Compound & Space group & Functional & Width of hyperbolic range [eV] & Mean interband ε2 from 800 to 2500 nm \\
\hline
monoclinic MgPt3Si & Cm & r²SCAN & 0.00 & 43 \\
tetragonal HfZrZnAl & I-4m2 & r²SCAN & 0.00 & 35 \\
tetragonal ordered SrMg0.5Zn1.5Au2 & P-4m2 & r²SCAN & 0.00 & 45 \\
tetragonal Sr5AuZn4 & P4/mmm & r²SCAN & 0.00 & 25 \\
tetragonal ScMg5 & P4/mmm & r²SCAN & 0.00 & 54 \\
orthorhombic CaPtSi2 & Cmcm & r²SCAN & 0.00 & 21 \\
orthorhombic Mg4NiIn & Immm & r²SCAN & 0.00 & 55 \\
rhombohedral Ca3Ni2Al7 & R-3m & r²SCAN & 0.00 & 37 \\
W2FePt & I4/mmm & r²SCAN & 0.00 & 55 \\
tetragonal BaCaSn3 & P4_2/mmc & r²SCAN & 0.00 & 24 \\
monoclinic In2Ga2Sn & C2/m & r²SCAN & 0.00 & 77 \\
Cu3Zn2Ga8 & P2/m & r²SCAN & 0.00 & 76 \\
tetragonal Sr2PtZn3Ge4 & P-4m2 & r²SCAN & 0.00 & 37 \\
tetragonal Ca2YPt4Ge3 & P-4m2 & r²SCAN & 0.00 & 35 \\
Nb6CS2 & P21/c & r²SCAN & 0.00 & 57 \\
Mg2Ni3Ge & R-3m & r²SCAN & 0.00 & 48 \\
orthorhombic SrPdAl4 & Cmcm & r²SCAN & 0.00 & 43 \\
monoclinic NbMo4 & C2/m & r²SCAN & 0.00 & 31 \\
Pd3CuSb & P21/m & r²SCAN & 0.00 & 43 \\
orthorhombic ordered In0.5Ga1.5Sn & Cmmm & r²SCAN & 0.00 & 66 \\
LaAgZn2 & Pnma & r²SCAN & 0.00 & 45 \\
tetragonal SrAl8 & I4/mmm & r²SCAN & 0.00 & 81 \\
tetragonal ordered Ga0.25Al0.75 & I4/mmm & r²SCAN & 0.00 & 54 \\
BaRhIn3Sn & Pmma & r²SCAN & 0.00 & 31 \\